First-principles data

When an arsenic–gallium divacancy (V_As–V_Ga) in GaAs (gallium arsenide) is calculated with HSE06 (remark: v_As can rearrange into a lower defect; v_Ga can rearrange into a lower defect), the binding energy Eb (energy cost of separating the pair) for (V_As-V_Ga)^+ from V_As^+ + V_Ga^0 is 2.11 eV, the binding energy Eb (energy cost of separating the pair) for (V_As-V_Ga)^0 from V_As^+ + V_Ga^- is 2.31 eV and the binding energy Eb (energy cost of separating the pair) for (V_As-V_Ga)^2- from V_As^+ + V_Ga^3- is 1.96 eV.

We ran r²SCAN on interstitial Br (Br_i) diffusion in rhombohedral LiTaO3 (lithium tantalate) [R3c, rhombohedral] (rhombohedral, charge state +1) and found that its Em along [1 2 -1] is 1.25 eV and its Em (3D, upper bound) is 1.34 eV.